DFT results

| formula | symmetry | case | theory | remark | result |
|---|---|---|---|---|---|
| Al1 C1 Ti3 | R-3m | Al-site Tl (TlAl), 1 out of 7 | DFT-PBEsol | - | substitution energy 0.5 eV |
| Al2 B1 In1 P4 | R3m | neutral O interstitial (O_i), 32-atom cell, chemical potentials of the pure elements | DFT (LDA) | doubtful: it includes the strain energy of another functional's geometry | defect formation energy -4.1 eV |